First-principles data

With SevenNet-l3i5 (machine-learned potential), we obtain for cubic AuGa3 (Pm-3n) (under an applied pressure of 10 GPa) an atomic volume of 16.8 Å^3/atom.
With PET-OMat-S (machine-learned potential), we obtain for monoclinic O5Ta2 (C2/m) ((100) biaxial strain, ε∥ = +2%, ε⊥ = 0) an E_strain of 8.785 meV per atom and a mean in-plane stress σ∥ (positive = tensile) of 3.587 GPa.